Computed values

- Sc5Ge3 in Fmmm, Mn substituting for Sc (14-fold site), 1 in 20: PBEsol near-Fermi-level density of states (DOS, window half-width ≈ 0.4 eV) 1.107 states/eV per atom, spin polarization near the Fermi level -6.74 %, net spin magnetisation per cell 2.874 Bohr magnetons, largest local magnetic moment (spin contribution) 2.975 Bohr magnetons